Calculated properties

| compound | space group | method | result |
|---|---|---|---|
| Cu2AgSiF8 | P-1 | r²SCAN | average on-site IFC (Ag) 47 N/m; average on-site IFC (Cu) 131 N/m; average on-site IFC (Si) 582 N/m; average on-site IFC (F) 154 N/m |
| Cu3MoS4 | P-43m | r²SCAN | average on-site IFC (Cu) 70 N/m; average on-site IFC (Mo) 347 N/m; average on-site IFC (S) 144 N/m |
| In2O5P | P-1 | r²SCAN | average on-site IFC (In) 212 N/m; average on-site IFC (P) 980 N/m; average on-site IFC (O) 304 N/m |
| Sn2GeSi | I-42d | r²SCAN | average on-site IFC (Sn) 157 N/m; average on-site IFC (Ge) 155 N/m; average on-site IFC (Si) 163 N/m |
| MnGaGe | P4/nmm | r²SCAN | average on-site IFC (Mn) 111 N/m; average on-site IFC (Ga) 86 N/m; average on-site IFC (Ge) 113 N/m |
| Zr2SeS3 | Pmn21 | r2SCAN+rVV10 | average on-site IFC (Zr) 167 N/m; average on-site IFC (Se) 118 N/m; average on-site IFC (S) 125 N/m |
| CrLaSrO4 | I4mm | r2SCAN+U | average on-site IFC (Sr) 130 N/m; average on-site IFC (La) 183 N/m; average on-site IFC (Cr) 393 N/m; average on-site IFC (O) 167 N/m |
| CoCaGe2O6 | C2/c | r2SCAN+U | average on-site IFC (Ca) 120 N/m; average on-site IFC (Co) 172 N/m; average on-site IFC (Ge) 575 N/m; average on-site IFC (O) 253 N/m |
| ZnMgO2 | P3m1 | r²SCAN | average on-site IFC (Mg) 181 N/m; average on-site IFC (Zn) 179 N/m; average on-site IFC (O) 198 N/m |
| ThWO4(TeO3) | P21/c | r²SCAN | average on-site IFC (Th) 244 N/m; average on-site IFC (W) 815 N/m; average on-site IFC (Te) 427 N/m; average on-site IFC (O) 236 N/m |
| Mn5Ga6 | C2/m | r²SCAN | average on-site IFC (Mn) 111 N/m; average on-site IFC (Ga) 101 N/m |
| β-FeSe | P4/nmm | r2SCAN+rVV10 | average on-site IFC (Fe) 140 N/m; average on-site IFC (Se) 134 N/m |
| YP5O14 | C2/c | r²SCAN | average on-site IFC (Y) 222 N/m; average on-site IFC (P) 1042 N/m; average on-site IFC (O) 409 N/m |
| Pt2KS3 | R-3m | r²SCAN | average on-site IFC (K) 22 N/m; average on-site IFC (Pt) 266 N/m; average on-site IFC (S) 176 N/m |
| Ca9O2F14 | P-3 | r²SCAN | average on-site IFC (Ca) 152 N/m; average on-site IFC (O) 198 N/m; average on-site IFC (F) 80 N/m |
| CuKF3 | P4/mbm | r²SCAN | average on-site IFC (K) 38 N/m; average on-site IFC (Cu) 246 N/m; average on-site IFC (F) 92 N/m |